VMoSi2C4 [P3m1] / HSE / DOS near EF (about ±0.2 eV) 0.291 states/eV per atom / Voigt–Reuss–Hill shear modulus 72.93 GPa / E_Hill 198.4 GPa / elastic stiffness constant C11 385.0 GPa / elastic stiffness constant C12 159.2 GPa / elastic stiffness constant C13 146.5 GPa
WZnAl2 [I-4m2] / HSE / volume 14.6 Å^3/atom